Simulation summary

rev-vdW-DF2 run on MnPS3 in C2/m finished: ΔEf = -0.5 eV per atom
WC run on TiAl in P3m1 finished: density of states N(E) averaged over approximately EF ± 0.2 eV = 0.882 states/eV per atom
MACE-MPA-0 (machine-learned potential) run on InCuO in P4_322, at 3 GPa finished: cell volume per atom = 17 Å^3/atom
GGA-PBE run on α-CuInSe2, +1% uniaxial strain along [001] finished: a-axis length = 5.837 Å, unit-cell parameter c = 11.92 Å, volumetric mass density = 5.500 g/cm³, ⟨dNN⟩ = 2.497 Å, minimum first-shell distance around Se = 2.444 Å, distance from Se to its farthest first-shell neighbor = 2.656 Å; vs experiment: unstrained CuInSe2 (I-42d): a = 5.78, c = 11.62 Å; unstrained CuInSe2 (chalcopyrite, I-42d): density 5.77 g/cm³
LDA run on RuNi3Sn4 in R3 finished: density of states N(E) averaged over approximately EF ± 0.2 eV = 0.452 states/eV per atom
GGA-PBE run on IrCoAl2 in P4/mmm (remark: without LO-TO splitting) finished: highest-frequency Γ mode without LO–TO splitting = 433 cm-1
MACE-MPA-0 (machine-learned potential) run on Cs2PdI6 in I4/mmm, -0.5% biaxial strain in the (001) plane finished: cell volume per atom = 45 Å^3/atom
GGA-PBEsol run on anatase-type ZrO2, +1% uniaxial strain along [001], other dimensions held finished: ⟨dNN⟩ = 2.071 Å, minimum first-shell distance around O = 2.071 Å, distance from O to its farthest first-shell neighbor = 2.157 Å
PET-OMAD-S (machine-learned potential) run on NbSiC2 in P3m1, +2% uniaxial strain along [11-20], other dimensions held finished: E_strain = 5.003 meV per atom, uniaxial stress (+ tensile, − compressive) = 6.407 GPa
PET-OMat-S (machine-learned potential) run on HfZr3Ti2N6 in Cm, +1% biaxial strain in the (001) plane finished: E_strain = 3.166 meV per atom, mean in-plane stress (negative in compression) = 4.473 GPa
GGA-PBE run on Ba3VO5 in I4/mcm (remark: doubtful) finished: density of states N(E) averaged over approximately EF ± 0.4 eV = 0.323 states/eV per atom, spin polarisation near the Fermi level = 89.90 %
PET-MAD-S 1.6 (machine-learned potential) run on RuCo2Ni2Si10 in I4mm, at 12 GPa finished: cell volume per atom = 12 Å^3/atom
HSE06@PBE run on WS2, two-dimensional crystal, +1.6% uniaxial strain in its plane, at right angles to a shortest lattice vector finished: electron affinity χ = 3.7 eV
GGA-PBEsol run on CsCl-type FeAl finished: density of states N(E) averaged over approximately EF ± 0.2 eV = 1.079 states/eV per atom, Fermi-surface average of vF = 3.180 10⁵ m/s, spin polarisation near the Fermi level = -73.54 %, polycrystalline shear modulus in the Voigt-Reuss-Hill approximation = 107.8 GPa, Young's modulus (Voigt–Reuss–Hill average) = 272.3 GPa, elastic stiffness c11 = 276.4 GPa; vs experiment: Young's modulus 263 GPa (ordered bcc)
LDA run on Ta2O5 in Cmmm, +1.6% biaxial strain in the (001) plane finished: reciprocal of the direction-averaged inverse hole effective mass = 2.159 mₑ, mean in-plane stress (negative in compression) = 9.145 GPa
rSCAN run on CuPt-ordered GaP0.5As0.5 finished: reciprocal of the direction-averaged inverse hole effective mass = 0.168 mₑ
GGA-PBE run on 6H-ZnS finished: a-axis length = 3.848 Å, unit-cell parameter c = 18.88 Å, volumetric mass density = 4.011 g/cm³, ⟨dNN⟩ = 2.357 Å, minimum first-shell distance around S = 2.356 Å, distance from S to its farthest first-shell neighbor = 2.361 Å; vs experiment: a = 3.813, c = 18.69 Å (6H), density 4.099 g/cm³ (6H)
AM05 run on ordered Cd0.5Hg0.5S in Cm, +1% uniaxial strain along [100], other dimensions held finished: conduction-band effective mass = 0.06 mₑ
PBEsol0 run on polar orthorhombic HfO2 in Pca2_1 finished: calculated E_gap = 6.7 eV; vs experiment: HfO2 (monoclinic, P21/c): band gap 6.0 eV (approximate)
r²SCAN run on InNiO3 in P4mm (remark: not the ground state) finished: net magnetization = 0.2 μB/atom
PET-OMat-S (machine-learned potential) run on Ru2Ir5Co5 in P3m1, -2.25% biaxial strain in the (0001) plane finished: cell volume per atom = 13 Å^3/atom
PET-MAD-S 1.6 (machine-learned potential) run on La2TiO5 in Pnma, +1% biaxial strain in the (001) plane finished: E_strain = 1.502 meV per atom, mean in-plane stress (negative in compression) = 1.528 GPa
PET-OMat-S (machine-learned potential) run on P-Ti3AlC finished: cell volume per atom = 15 Å^3/atom
GGA-PBEsol run on ZrRu2 in P6_3/mmc, at 4.5 GPa finished: density of states N(E) averaged over approximately EF ± 0.4 eV = 1.026 states/eV per atom